tetragonal (P42/nmc) phase of HfO2 doped with Ca on 3.12% of cation sites, with 1.56% of the O sites vacant for charge compensation, clamped to the polar phase's (001) plane at -1% biaxial strain, in its own lowest orientation, one quasi-random Hf31CaO63 cell by r2SCAN+rVV10 (remark: not checked against measurements) -> calculated band gap Eg (counting any defect levels) 4.6 eV